DFT results

We ran LDA on Mg2La2Sb2O in I4/mmm and found that its mean density of states in a window of roughly ±0.2 eV centred on EF is 0.560 states/eV per atom.